Calculated properties

ScCuBaS3 in Cmcm, no. 63 was studied in HSE, where its energy of formation equals -1.84 eV/atom. CoLiN in Pmma, no. 51 was studied in r²SCAN, where its density equals 4.14 g/cm³, its cohesive energy equals 3.88 eV/atom and its states at Fermi level equals 0.096 per eV per atom.